{"formula": "Mg₂Be₂TeSe₃", "sg": "R3m", "xc": "PET-OMat-S (machine-learned potential)", "lowest optical phonon at the zone centre (negative if imaginary) [cm⁻¹]": 37.02}
{"formula": "Ag₄CuNiSb₂", "sg": "Pmm2", "xc": "MACE-MPA-0 (machine-learned potential)", "lowest optical phonon at the zone centre (negative if imaginary) [cm⁻¹]": 17.50}
{"formula": "InGa₃Al₂N₆", "sg": "P3m1", "xc": "PET-OMAD-S (machine-learned potential)", "lowest optical phonon at the zone centre (negative if imaginary) [cm⁻¹]": 64.89}
{"formula": "AlB5N4P2", "sg": "Amm2", "xc": "GFN1-xTB (tight binding)", "lowest optical phonon at the zone centre (negative if imaginary) [cm⁻¹]": -249.1}
{"formula": "HfO₂ (hafnia)", "sg": "P4₂/nmc", "xc": "DFT (PBE)", "remark": "doubtful", "lowest optical phonon at the zone centre (negative if imaginary) [cm⁻¹]": 41.58}
{"formula": "Cd₃Hg₃Zn₂Se₈", "sg": "Cmm2", "xc": "DFT (PBEsol)", "lowest optical phonon at the zone centre (negative if imaginary) [cm⁻¹]": 21.66}
{"formula": "Ag2CuSn", "sg": "P3m1", "xc": "DFT-LDA", "lowest optical phonon at the zone centre (negative if imaginary) [cm⁻¹]": 51.03}
{"formula": "MgTiO3", "sg": "Pm-3m", "xc": "SCAN", "lowest optical phonon at the zone centre (negative if imaginary) [cm⁻¹]": -251.1}
{"formula": "ScCoPd", "sg": "Imma", "xc": "MACE-MPA-0 (machine-learned potential)", "lowest optical phonon at the zone centre (negative if imaginary) [cm⁻¹]": -31.48}
{"formula": "HfGeSi₂O₈", "sg": "Immm", "xc": "LAK", "lowest optical phonon at the zone centre (negative if imaginary) [cm⁻¹]": 75.43}
{"formula": "HgMgSeTe", "sg": "R3m", "xc": "DFT (PBE)", "lowest optical phonon at the zone centre (negative if imaginary) [cm⁻¹]": 32.32}
{"formula": "La₂BiInO₆", "sg": "P6̄m2", "xc": "MACE-MPA-0 (machine-learned potential)", "lowest optical phonon at the zone centre (negative if imaginary) [cm⁻¹]": -36.40}
{"formula": "ZrWC₂", "sg": "P6̄m2", "case": "+1% biaxial strain in the (0001) plane", "xc": "PET-OMat-S (machine-learned potential)", "lowest optical phonon at the zone centre (negative if imaginary) [cm⁻¹]": 133.8}
{"formula": "cubic LaAlO3", "sg": "Pm-3m", "case": "+4.5% biaxial strain in the (111) plane", "xc": "DFT (PBEsol)", "lowest optical phonon at the zone centre (negative if imaginary) [cm⁻¹]": 77.98}
{"formula": "LiCaZn2", "sg": "F-43m", "xc": "MACE-MPA-0 (machine-learned potential)", "lowest optical phonon at the zone centre (negative if imaginary) [cm⁻¹]": 99.50}
{"formula": "SiGe", "sg": "Pmma", "xc": "DFT (PBEsol)", "lowest optical phonon at the zone centre (negative if imaginary) [cm⁻¹]": 91.87}